Computed values

Within r2SCAN+rVV10 with HSE06 band edges, antisite arsenic on the indium sublattice in InAsSe3 (space group Cmc21) (in the growth that favours it most) (remark: further charges may be stable) is found to have a formation energy with the Fermi level at midgap of 0.26 eV.
Li on Zn's site in ZnZrNb2O8 (space group P2) (in the growth that favours it most) was studied in r2SCAN with HSE06 band edges, where its formation energy with the Fermi level at midgap equals 0.34 eV.
Substitutional tin on the antimony site in SbAsTeSe2 (space group R3m) (in the growth that favours it most) was studied in r2SCAN+rVV10 with HSE06 band edges, where its formation energy with the Fermi level at midgap equals 0.12 eV.
Ba vacancy in BaGe2As2 (space group P42mc) (site 2a at 0 0 0, in the growth that favours it most) was studied in r2SCAN+rVV10 with HSE06 band edges, where its formation energy with the Fermi level at midgap equals 0.30 eV.
Nd on Sr's site in SrIn2Se4 (space group Fddd) (site 8a at 0.12 0.12 0.12, in the growth that favours it most) was studied in r2SCAN+rVV10 with HSE06 band edges (remark: further charges may be stable), where its formation energy with the Fermi level at midgap equals 0.04 eV.
Within r2SCAN with HSE06 band edges, substitutional fluorine on the sulfur site in Cu6BaGe2S8 (space group Pbcm) (site 4d at 0.42 0.77 0.25, in the growth that favours it most) is found to have a formation energy with the Fermi level at midgap of 1.44 eV.
Antisite magnesium on the copper sublattice in CuMgP (space group Pnma) (in the growth that favours it most) was studied in r2SCAN with HSE06 band edges (remark: further charges may be stable), where its formation energy with the Fermi level at midgap equals 1.13 eV.
Within r2SCAN with HSE06 band edges, interstitial oxygen in lead uranate (PbUO4) (space group Pbcm) (in the growth that favours it most) (remark: further charges may be stable) is found to have a formation energy with the Fermi level at midgap of 1.76 eV.
Interstitial oxygen in RTP (rubidium titanyl phosphate) (in the growth that favours it most) was studied in r2SCAN with HSE06 band edges, where its formation energy with the Fermi level at midgap equals 2.19 eV.
Within r2SCAN with HSE06 band edges, Br on Se's site in CdBeSe2 (space group Pna21) (site 4a at 0.05 0.6 0.66, in the growth that favours it most) (remark: further charges may be stable) is found to have a formation energy with the Fermi level at midgap of 0.45 eV.
Within r2SCAN+rVV10 with HSE06 band edges, a carbon vacancy in pentacene (C22H14) (space group P21) (site 2a at 0.4 0.46 0.58, in equilibrium with the phases into which the crystal would decompose) is found to have a formation energy with the Fermi level at midgap of -0.03 eV.
Substitutional selenium on the phosphorus site in magnesium tetraphosphide (MgP4) (space group P21/c) (site 4e at 0.25 0.21 0.75, in the growth that favours it most) was studied in r2SCAN with HSE06 band edges, where its formation energy with the Fermi level at midgap equals 1.14 eV.
Within r2SCAN+rVV10 with HSE06 band edges, a bismuth vacancy in bismuth selenide (Bi2Se3) (space group C2/m) (site 4i at 0.02 0 0.29, in the growth that favours it most) (remark: further charges may be stable) is found to have a formation energy with the Fermi level at midgap of 0.91 eV.
Within r2SCAN with HSE06 band edges, Te on F's site in SrCuTeF (space group P4/nmm) (in the growth that favours it most) is found to have a formation energy with the Fermi level at midgap of 3.05 eV.
Within r2SCAN with HSE06 band edges, interstitial nitrogen in tantalum oxynitride (TaON) (space group C2/m) (in the growth that favours it most) (remark: further charges may be stable) is found to have a formation energy with the Fermi level at midgap of 2.95 eV.
An oxygen vacancy in W2CuBiO8 (space group P-1) (site 2i at 0.5 0.73 0.92, in the growth that favours it most) was studied in r2SCAN with HSE06 band edges, where its formation energy with the Fermi level at midgap equals 3.14 eV.
Substitutional arsenic on the selenium site in Rb4Th2P6Se18 (space group P-1) (site 2i at 0.11 0.27 0.83, in the growth that favours it most) was studied in r2SCAN+rVV10 with HSE06 band edges, where its formation energy with the Fermi level at midgap equals 1.09 eV.
Within r2SCAN with HSE06 band edges, interstitial sulfur in tetragonal palladium sulfide (in the growth that favours it most) is found to have a formation energy with the Fermi level at midgap of 1.30 eV.
Substitutional tellurium on the antimony site in half-Heusler RuVSb (space group F-43m) (in the growth that favours it most) was studied in r2SCAN with HSE06 band edges, where its formation energy with the Fermi level at midgap equals 0.59 eV.
Within r2SCAN with HSE06 band edges, a strontium vacancy in double perovskite WCaSr2O6 (space group P21/c) (in the growth that favours it most) is found to have a formation energy with the Fermi level at midgap of 1.65 eV.
Within r2SCAN+rVV10 with HSE06 band edges, substitutional europium on the antimony site in ScSbTe3 (space group Pnma) (in the growth that favours it most) (remark: further charges may be stable) is found to have a formation energy with the Fermi level at midgap of 0.27 eV.
Substitutional holmium on the cadmium site in ZnCd2MgO4 (space group Imma) (site 4d at 0.25 0.25 0.75, in the growth that favours it most) was studied in r2SCAN with HSE06 band edges (remark: further charges may be stable), where its formation energy with the Fermi level at midgap equals -0.74 eV.
Substitutional oxygen on the arsenic site in WZ aluminum arsenide (in the growth that favours it most) was studied in r2SCAN with HSE06 band edges, where its formation energy with the Fermi level at midgap equals 2.90 eV.
Interstitial aluminum in AlInN2 (space group Pna21) (in equilibrium with the phases into which the crystal would decompose) was studied in r2SCAN with HSE06 band edges (remark: further charges may be stable), where its formation energy with the Fermi level at midgap equals 4.40 eV.